Simulation summary

- Sn5O6 (P21/c), +1% uniaxial strain along [001]: PBE+D3(BJ) maximum first-shell bond length around tin 2.156 angstrom, mean ε_trans -0.364 %
- Sn4S5Se3 (Cm), -3% biaxial strain in the (001) plane: PBEsol maximum first-shell bond length around tin 2.690 angstrom, ε_zz (z normal to the (001) plane) 1.307 %
- PbTiCSn (Pmm2), at 1 GPa: PBE+D3(BJ) maximum first-shell bond length around tin 2.145 angstrom, change in cell volume -1.423 %
- Cu2CdSnO4 (C2/m), -1.2% biaxial strain in the (100) plane: PBEsol maximum first-shell bond length around tin 2.118 angstrom, ε_zz (z normal to the (100) plane) 0.740 %
- VSn2 (Fddd), +0.8% uniaxial strain along [010]: PBEsol maximum first-shell bond length around tin 3.511 angstrom, mean ε_trans -0.217 %
- SnSi2 (Imma): PBE maximum first-shell bond length around tin 2.791 angstrom
- ordered Sn0.2Si0.8C (Imm2): PBE maximum first-shell bond length around tin 2.169 angstrom
- Ti2Sn2S5Se3 (Pm), -1.6% uniaxial strain along [100]: r2SCAN+D3(BJ) maximum first-shell bond length around tin 2.656 angstrom, mean ε_trans 0.524 %